Simulation summary

crystal & symmetry & method & remark & energy of formation [eV/atom] & experiment \\
\hline
CaAs$_{2}$N$_{4}$ & Cc & PET-OMat-S (machine-learned potential) & - & -0.04 & - \\
Rh$_{2}$LaB$_{2}$N & I4/mmm & r2SCAN & - & -1.06 & - \\
Rh-Cu-Mg compound RhCu$_{2}$Mg$_{3}$ & P4/mmm & TPSS & doubtful: it includes the strain energy of another functional's geometry & -0.18 & - \\
ordered Ge$_{0.75}$Si$_{0.25}$ & P$\bar{4}$m2 & HSE06 & doubtful: it includes the strain energy of another functional's geometry & 0.01 & - \\
tetragonal scheelite bismuth orthovanadate & - & MS1 & - & -1.97 & - \\
Co$_{3}$Mn$_{3}$Zr$_{3}$SiGe$_{2}$ & Imm2 & r2SCAN & - & -0.22 & - \\
Al$_{4}$Ga$_{2}$PNAs$_{4}$ & Cm & HSE06 & doubtful: it includes the strain energy of another functional's geometry & -0.56 & - \\
CdBeGe$_{2}$As$_{4}$ & I$\bar{4}$2m & vdW-DF3-opt2 & doubtful: it includes the strain energy of another functional's geometry & -0.07 & - \\
Y$_{10}$PN & P2/m & PBEsol & - & -0.51 & - \\
Li2TiTeO6 & R3 & MACE-MPA-0 (machine-learned potential) & - & -2.16 & - \\
ordered CdSn$_{0.5}$Si$_{0.5}$Sb$_{2}$ & I$\bar{4}$2m & r2SCAN+SOC & - & 0.00 & - \\
Ca-Ag-La-Ga compound CaAgLaGa & F$\bar{4}$3m & OFR2 & - & -0.43 & - \\
ScCdSbTe & R3m & LDA & - & -0.43 & - \\
Rh2ZnGe & P4/mmm & RPA@r2SCAN & - & -0.50 & - \\
GeBiF$_{5}$ & C2/c & PBEsol+D3(BJ) & doubtful: it includes the strain energy of another functional's geometry & -2.19 & - \\
Sr-Pt-Ga compound SrPt$_{3}$Ga$_{2}$ & P6/mmm & SCAN & - & -1.02 & - \\
Sr3Ga2O6 & I4/mmm & PBEsol & - & -2.51 & - \\
Ga$_{4}$NP$_{2}$As & Pmm2 & PET-OMAD-S (machine-learned potential) & - & -0.31 & - \\
Tl2HgSiSe4 & I-42m & r2SCAN & - & -0.35 & - \\
Sc2Se3 & R-3c & r2SCAN & - & -1.93 & - \\
GeBi$_{2}$Te$_{4}$ & R$\bar{3}$m & SCAN+rVV10 & - & -0.12 & formation enthalpy = -114 kJ/mol \\
ordered Hg$_{0.75}$Zn$_{0.25}$S$_{0.25}$Te$_{0.75}$ & R3m & HSE06 & - & -0.35 & - \\
ordered Hg$_{0.75}$Zn$_{0.25}$Se$_{0.5}$Te$_{0.5}$ & Amm2 & LDA & - & -0.24 & - \\
WRu3 & Pmm2 & r2SCAN & - & -0.01 & - \\